transition-state theory on ωB97M-V//r²SCAN+rVV10 predicts that TiI4 adsorbed on a full inhibitor layer of (dimethylamino)trimethylsilane (bound by SiMe3(NMe2) + H* → SiC3H9* + C2H7N; 0.7 per nm²) on methylated a-SiO2 (SiOCH model) with 2.8 Si-CH3 and 1.4 OH per nm² (1.45 nm² cell) (remark: not checked against measurements; one patch of a glass that a learned potential made; the slab may have a lower form; with estimated vibrations) has a lg(k_des/s⁻¹), molecular desorption, T = 250 °C of 11.8 and a lg(k_des/s⁻¹), molecular desorption, T = 400 °C of 13.1.
transition-state theory on optB88-vdW//r²SCAN+rVV10 gives Mo(CO)6 adsorbed on 2×1 reconstruction of Si(100) with one NH2 and one H coadsorbed on each dimer and NH2 at the same end of every dimer in a row (1.18 nm² cell) (remark: not checked against measurements) a lg(k_des/s⁻¹), molecular desorption, T = 150 °C of 10.9, a lg(k_des/s⁻¹), molecular desorption, T = 250 °C of 12.1 and a lg(k_des/s⁻¹), molecular desorption, T = 350 °C of 12.9.